First-principles data

compound, system, theory, remark, 3rd to 4th shortest B–Ga interatomic distance [Å], B–Ga bond-stretching force constant k (3rd–4th closest Ga atoms) [eV/Å²]
GaAs (gallium arsenide), "Bᵢ defect, defect charge of -1", PBEsol, "from a small supercell, whose images affect the defect strongly", 3.21, 0.3